DFT results

Pt2B in P63/mmc, no. 194, +1.12% shear deformation between [0001] and [11-20] by PET-OMat-S (machine-learned potential) → min. optical phonon freq. at Γ (imag. as negative) 19.53 cm^-1